First-principles data

| Formula | Symmetry | Case | Functional | Remark | Binding energy to the dislocation (positive if they attract, Fermi level 0.23 eV above the valence band) [eV] | Binding energy to the dislocation (positive if they attract, Fermi level 0.73 eV above the valence band) [eV] |
|---|---|---|---|---|---|---|
| cubic Si | No. 227 | Hf_Si at the 60° perfect dislocation, Burgers vector 1/2⟨110⟩, line along ⟨110⟩, glide plane (111), core structure: glide set, with a 5/7 ring and its core atoms paired along the line, one defect per 15.4 Å of line | HSE06 on r2SCAN geometries | the same calculation in r2SCAN missed its lab check | 1.57 | 1.48 |